Computed values

* 4H-SiC, defect pair of a germanium substitutional on silicon and a vanadium substitutional on silicon, 4H polytype, charge 0, spin 1/2, on the hexagonal site of Si and the quasi-cubic site of Si, about Cs symmetry, nucleus: Si with 4 C at 1.86 to 1.90 Å, 3.15 Å from the atom with the most spin, mean of 2 alike: hybrid DFT (HSE06) (remark: the isotropic part lacks core polarization) isotropic ²⁹Si hyperfine coupling a -25.1 MHz, axial ²⁹Si hyperfine coupling b (A∥ = a + 2b) -1.69 MHz